Computed values

We ran DFT (PBE) on samarium aluminate (SmAlO₃) (space group Pnma) and found that its shear modulus G is 110 GPa and its E is 273 GPa. As measured, it has a shear modulus of 123 GPa (perovskite, isotropic aggregate value). We ran r2SCAN meta-GGA on L12 PbPt₃ (space group Pm3̄m) and found that its shear modulus G is 47 GPa and its E is 130 GPa.